Calculated properties

PET-MAD-S 1.6 (machine-learned potential) predicts that HgZn4SeTe4 in Cm has an enthalpy of formation of -0.6 eV/atom.